Calculated properties

* K5InSn3 (No. 11): HSE06 computed minimum direct band gap 0.73 eV
* TlBSe2S (No. 9): HSE06 computed minimum direct band gap 2.24 eV
* Th3Ni4Sb4 (I-42m): HSE06 computed minimum direct band gap 1.19 eV
* Mg2SiS4 (No. 82): HSE06 computed minimum direct band gap 4.28 eV
* CsClF2 (No. 140): HSE06 computed minimum direct band gap 5.45 eV
* S2Br2 (Aea2): HSE06 computed minimum direct band gap 2.59 eV
* ThI3Cl (No. 14): HSE06 computed minimum direct band gap 3.17 eV
* Sr4HfN4 (Cmcm), no spin: PBE computed minimum direct band gap 1.16 eV
* AuInP2S6 (P-31c): r2SCAN+rVV10 computed minimum direct band gap 1.07 eV
* Cs2CaSbI (No. 129): HSE06 computed minimum direct band gap 2.49 eV
* BiSnSbO6 (No. 149): HSE06 computed minimum direct band gap 3.88 eV
* kesterite-type Cu2ZnSiTe4: r2SCAN computed minimum direct band gap 0.87 eV [observed: Cu2ZnSiTe4 (tetragonal, I-42m): band gap = 1.47 eV]
* KNi2Te3 (No. 166): r2SCAN computed minimum direct band gap 0.20 eV
* Tl4CaO3 (No. 156): r2SCAN+rVV10 computed minimum direct band gap 1.72 eV
* CsLuCdTe3 (Cmcm): HSEsol computed minimum direct band gap 2.18 eV, D_calc 6.17 g cm⁻³, energy relative to competing phases -9 meV per atom [observed: density = 6.106 g/cm³ (orthorhombic, X-ray density)]
* LiMnS2 (No. 141): r2SCAN computed minimum direct band gap 0.43 eV
* LiCrF4 (I41md): r2SCAN+U computed minimum direct band gap 3.51 eV
* CsRb2YBr6 (No. 15): HSE06 computed minimum direct band gap 5.59 eV
* Zn2GaAlTe4 (No. 40): HSE06 computed minimum direct band gap 2.43 eV
* Cs2NiSb2 (No. 63): HSE06 computed minimum direct band gap 1.53 eV
* NaYb3TaO6 (No. 167), no spin: r2SCANh computed minimum direct band gap 1.34 eV, D_calc 9.59 g cm⁻³
* Li6BBiN2 (No. 1): HSE06 computed minimum direct band gap 2.00 eV
* RbLa(O2)2 (No. 122): HSE06 computed minimum direct band gap 5.34 eV, D_calc 4.32 g cm⁻³, energy relative to competing phases 84 meV per atom
* Os2SbAsTe2 (P-1): r2SCAN computed minimum direct band gap 1.29 eV